Simulation summary

compound	space group	system	method	remark	result
clean (110) facet of Mo	-	reaction MoCl5 → MoCl4* + Cl* at a full inhibitor layer of bis(dimethylamino)dimethylsilane (bound by SiMe2(NMe2)2 → SiC6H17N2* + ½ H2; 2.0 per nm²), 1.54 nm² cell	rev-vdW-DF2//r2SCAN+rVV10	not checked against measurements; from a constrained structure, not a true saddle; the inhibitors move aside, over an unknown barrier	transition-state energy referenced to the reactants at infinite separation -4.98 eV
rhombohedral molybdenum disulfide	-	B(Mo)	r2SCAN+rVV10	-	Bader charge of the B atom in charge state 0 1.58 e; Bader charge of the B atom in charge state -2 1.57 e
La-doped wurtzite Al0.67Sc0.33N with La on 8.33% of cation sites	-	(0001) film at +1% biaxial strain, one quasi-random Al28Sc16La4N48 cell	DFT (r2SCAN)	not checked against measurements	static dielectric constant perpendicular to c at fixed strain 11.40; static dielectric constant along c at fixed strain 15.75
a-Ta2O5 with an OH site density of 4.7 sites/nm²	-	inhibitor layer of acetylacetone (enol) (bound by Hacac + OH* → C5H7O2* + H2O), 1.27 nm² cell	r2SCAN+rVV10	this method missed its lab check on layers' densities and losses; one patch of a glass that a learned potential made; the slab has a lower form	coverage at saturation, defined by site exhaustion or by further molecules gaining over 1.0 eV less than the first 3.1 molecules per nm²
SiH3Cl on a Si(100)-(2×1) slab whose dimer atoms each carry one H	-	coverage 0.85 per nm², intact	rev-vdW-DF2//r2SCAN+rVV10	not checked against measurements	energy of adsorption, negative when adsorption is favorable -0.27 eV
gas-phase reaction AgEt → AgH + C2H4	-	-	CCSD(T)//PBE0-D3(BJ)	not checked against measurements	molar enthalpy of reaction, Δ_rH_m, at 298 K 89.6 kJ mol⁻¹
gas-phase dissociative electron attachment e⁻ + TiCl3(NHtBu) → TiCl3 + NHtBu⁻	-	-	ωB97M-V//ωB97X-D3(BJ)	not checked against measurements	thermodynamic threshold (T = 0 K) 2.42 eV
(0001)-oriented LaF3 surface	-	top La atom (originally bonded to 9 F) carrying 2 CH3COO (the surface has 2 F fewer), 1.33 nm² cell	r2SCAN+rVV10	-	atoms-in-molecules (AIM) Bader charge of La 2.38 e; total net charge on the ligands (Bader) -1.52 e; outward atomic displacement of La 0.06 angstrom; shortest lanthanum–surface bond length 2.41 angstrom; number of bonds anchoring the lanthanum atom to the surface that remain 8
gaseous (3-dimethylaminopropyl)dimethylindium (InMe2(dmp))	-	N atom (bonded to 3 C and In), isolated molecule	PBEsol ΔSCF on r2SCAN+rVV10 geometries	its lab check passed, but lacked some of these elements	N 1s BE (vs. E_vac, one-point calibration to experiment) 405.63 eV; N 1s core-level shift with respect to N bound to 3 H atoms in gaseous NH3 0.11 eV
monoclinic HfO2	P21/c	F on O's site next to interstitial N, charge +1, spin 1/2, on the O site with 3 Hf at a mean 2.08 Å, about C1 symmetry, nucleus: F with 3 Hf at 2.15 to 2.26 Å and 1 O at 2.45 Å, part of the defect, 2.54 Å from the atom with the most spin	r2SCAN on HSE06 geometries	this charge is never the stable one	spin density integrated over the atom's Voronoi cell 0.002 electrons
a-InGaZnO4 at a low density of 5.24 g/cm³	-	In atom (bonded to 5 O; 3.73 Å from the defect) at an O vacancy holding one H (charge +1; as H on metal; the missing O was bonded to 2 Ga and 1 Zn; nearest metals Ga at 1.8 Å, Ga at 2.1 Å, Zn at 2.7 Å, In at 3.6 Å and In at 3.9 Å)	DFT (r2SCAN)	not checked against measurements; a learned potential made the glass; without the cell's charged background, about 0.2 eV higher per unit of positive charge; with the core hole its sign may differ	In 1s binding energy shift in the initial-state approximation, relative to the In mean in the pristine film 0.27 eV; initial-state contribution to the In 1s binding energy shift, referenced to the same atom with no defect present -0.06 eV
Sn_In + H near the interface of amorphous HfO2 on amorphous In2O3	-	3.0 Å into the amorphous In2O3 from interface 1	HISS	one site in one model; includes a wider rearrangement of the stack; the same calculation in HSE06 missed its lab check	defect level (+4/+2) above E_V of a-In2O3 1.54 eV
GaAs (gallium arsenide)	-	H(i), charge 0, spin 1/2, about C3v symmetry	r2SCAN on HSE06 geometries	this charge is never the stable one	N↑ − N↓ summed over all As atoms 0.56 electrons; N↑ − N↓ summed over all Ga atoms 0.30 electrons; N↑ − N↓ summed over all H atoms 0.14 electrons
first transition state in the aqueous cleavage of the Si-O bond of Si(CH(CH3)2)(OH)2-OSiH3 (a cluster model of a low-k film or a silane's monolayer) by OH⁻	-	3 further explicit waters, etchant at 1 mol/L, associative path; at this point: Si-O forms	B3LYP-D4/C-PCM	-	length of the Si–O bond to the leaving group 1.690 angstrom; imaginary-mode frequency ν_i (magnitude) 172 1/cm; Si-O distance (forming bond) 2.362 angstrom; attack angle relative to the bond to the leaving group 174 °
hexagonal wurtzite ZnO(0001) surface hydroxylated with 5.6 bridge-bonded OH per nm²	-	reaction O-H* + O-Sn(NMe2)3* → (O)2Sn(NMe2)2* + HNMe2 (later ligand exchange; following O-H* + Sn(NMe2)4 → O-Sn(NMe2)3* + HNMe2; the grafted Sn is bonded to one O and one OH of the surface), 1.08 nm² cell	rev-vdW-DF2//r2SCAN+rVV10	r2SCAN+rVV10 missed its lab check on barriers; the polar slab has an unscreened field	activation energy 0.43 eV; reverse activation energy from the adsorbed products 0.82 eV; overall reaction barrier, maximum energy rise from any state to a subsequent state, including product desorption 0.78 eV
the second intermediate in the aqueous cleavage of the Hf-O bond of Hf(OH)3-OTi(OH)3 (a cluster model of doped or mixed HfO2) by HF with H3O⁺	-	3 further explicit waters, etchant at 1 mol/L, its parts already together, a path on which the metal first binds the new group; at this point: with the bond whole and a new group other than water on the metal	B3LYP-D4/C-PCM	-	length of the Hf–O bond to the leaving group 2.204 angstrom; new Hf–F bond length 1.971 angstrom; ∠(new ligand–central atom–leaving group) 89 °
P in place of one Ti atom in the top plane of the Ti(0001) surface	-	-	rev-vdW-DF2	this method missed its lab check on pure metals; magnetic, but relaxed without spin	formation energy of substitutional P at the Ti site relative to PH3(g) − 3/2 H2(g) and Ti(s) -3.19 eV; segregation energy relative to the equivalent site 4.5 Å below the surface (negative if this site is favored) -0.75 eV
tetragonal CuAl2 (copper dialuminide)	#140	W(Cu)	PBEsol on r2SCAN geometries	not checked against measurements	heat of solution of tungsten (references: bulk W and bulk Cu) 1.78 eV
loss of one Bi atom from Bi(NH2) to give NH2 in the gas phase	-	-	r2SCAN-D4//ωB97X-D3(BJ)	not checked against measurements	ΔE_diss(0 K) 1.96 eV
bixbyite In2O3	Ia-3	N on O's site next to N on O's site, charge +3, spin 1/2, about C1 symmetry, nucleus: In with 5 O at 2.09 to 2.20 Å and 1 N at 2.45 Å, 3.25 Å from the atom with the most spin	hybrid DFT (HSE06)	the isotropic part lacks core polarization	¹¹⁵In isotropic hyperfine constant 151 MHz; axial hyperfine parameter b for indium-115 (with A∥ = a + 2b) 17.0 MHz
dried a-SiO2 with strained, exposed Si atoms and 1.4 free OH groups per nm²	-	C atom (bonded to 3 H and Si; C-Si 1.85 Å) of intact adsorbed SiMe3(NMe2), coverage 0.69 per nm²	r2SCAN on r2SCAN+rVV10 geometries	one small patch, and a learned potential made the glass; the surface is metastable, as it has a lower form	ground-state QTAIM charge of C -0.77 e; atoms-in-molecules (AIM) charge on C with the core vacancy present and its charge counted -1.46 e; adsorbate Bader electron gain in the core-hole state (overstates charge transfer) 0.07
amorphous In-Ga-Zn oxide (In:Ga:Zn = 1:3:6)	-	Ga atom (bonded to 4 O; 3.70 Å from the defect) at an O vacancy holding two H (charge 0; as two H on metals; the missing O was bonded to 1 Ga and 3 Zn; nearest metals Ga at 1.9 Å, Zn at 2.0 Å, Zn at 2.0 Å, Zn at 2.3 Å and Ga at 3.4 Å)	DFT (r2SCAN)	such values missed their lab check; a learned potential made the glass	⁷¹Ga quadrupole coupling C_Q (eQV_zz/h) -15.2 MHz; quadrupole asymmetry parameter η 0.86
β-silicon nitride	-	P(Si), net spin 1 μB at charge 0 and 0 μB at charge -1, in a metastable form at charge 0	DFT (r2SCAN)	one charge is never the lowest (negative U); it has rearranged away from the named sites; this method missed its lab check	charge-state transition level (0/-) referenced to the VBM 2.60 eV; charge-state transition level (0/-) under the CBM 2.39 eV
F-43m GaAs with [Bi_As] = 1.4×10²¹ cm⁻³ (6.25% of As sites)	-	periodic array of neutral dopants, at the undoped r2SCAN lattice	DFT (r2SCAN)	-	average linear lattice strain if the cell were allowed to relax 0.741 %; dopant lattice expansion coefficient β = (Δa/a)/N 5.40 Å³